DFT results

With DFT (PBEsol), we obtain for substitutional Fe on the Pt site (next to 8 Co and 4 Pt) in Co4Pt5 (I4/mmm) (1 out of 15) a substitution energy of -0.3 eV.
Calculations on TiTa2Te4(110) surface (C2/m) (3.5 Å thin film) with PET-OMat-S (machine-learned potential) yield a surface energy per unit area of 0.7 J/m^2.
Calculations on Ba2Sr6Ca(100) surface (C2/m) (12.5 Å thin film) with r²SCAN+SOC (remark: doubtful) yield an average DOS within approximately ±0.2 eV of the Fermi level of 1.481 states/eV per atom.
With HISS, we obtain for Sr2PdAg(110) surface (P4/mmm) (10.6 Å thin film) (remark: doubtful) an average DOS within approximately ±0.2 eV of the Fermi level of 0.427 states/eV per atom.
With DFT (PBEsol), we obtain for Sr2IrN2 (I4/mmm) an average DOS within approximately ±0.4 eV of the Fermi level of 0.560 states/eV per atom.
With HSEsol, we obtain for the (010) surface of CaAuBiSe3 (P21/m) (4.0 Å film) an E_vac − E_CBM of 3.9 eV.
With AM05, we obtain for Ta2Cr3Fe (R-3m) an average DOS within approximately ±0.4 eV of the Fermi level of 1.260 states/eV per atom, a spin polarization ratio near the Fermi energy of 7.46 % and a largest local magnetic moment (spin contribution) of 0.935 μB.
With hybrid DFT (HSE06), we obtain for HfNb2Ti3C6 (C2/m) an average DOS within approximately ±0.4 eV of the Fermi level of 0.217 states/eV per atom.